Task: estimate the r²SCAN result for tungsten substituted for silicon at the coincidence interface between silicon-terminated CoSi2(111) and ruthenium (0001) (substituting for Si 1.0 Å from the interface plane, one solute atom per 0.86 nm², matched at 7:13 surface cells, rotated by 5.2°, Ru strained by 2% and 2%) (remark: not checked against measurements; an idealized interface, with no sites tried inside the Ru).
Answer: segregation energy from a substitutional site in bulk CoSi2 (negative if bound) 1.10 eV

Q: What does RPBE give for Cu substituting for Co at the Σ9 (221)[1-10] symmetric tilt grain boundary in fluorite CoSi2 (one solute atom per 1.27 nm²) (remark: not checked against measurements)?
A: The segregation energy from a substitutional site in bulk CoSi2 (negative if bound) (most stable site) is -0.07 eV.

Q: What does rev-vdW-DF2 give for Ta substituting for Si at the coincidence interface of Si-terminated CoSi2(111) with two sheets of graphene (one solute atom per 1.10 nm², matched at 3:7 surface cells, rotated by 10.9°, graphene strained by 0.1% and 0.1%) (remark: not checked against measurements; an idealized interface, with no sites tried inside the graphene)?
A: The segregation energy from a substitutional site in bulk CoSi2 (negative if bound) (most stable site) is -0.22 eV.

Task: estimate the r²SCAN result for P on a Si site at the Si-terminated CoSi2(111)/bcc Ta(110) coincidence interface (one solute atom per 1.22 nm², matched at 5:8 surface cells, rotated by 24.7°, Ta strained by 0.5% and -1.5%) (remark: not checked against measurements; an idealized interface, with no sites tried inside the Ta).
Answer: segregation energy from a substitutional site in bulk CoSi2 (negative if bound) (most stable site) -0.60 eV